Compound	Space group	System	Theory	Remark	Result
monoclinic ordered Ta0.5Nb0.5MoAs2	Pm	-	PBEsol	-	electronic density of states near the Fermi level (within about 0.2 eV) 0.571 states/eV per atom
monoclinic Sn3Ga3Au2Ir2	Pm	-	PBE	-	electronic density of states near the Fermi level (within about 0.2 eV) 0.277 states/eV per atom
SnCuO2	-	nanosheet, -0.8% in-plane uniaxial strain perpendicular to the shortest lattice vector	optB86b-vdW	doubtful	electronic density of states near the Fermi level (within about 0.2 eV) 0.238 states/eV per atom
CaF2-type cobalt disilicide	-	-	PBE	-	electronic density of states near the Fermi level (within about 0.2 eV) 0.353 states/eV per atom; mean Fermi speed 7.348 10⁵ m/s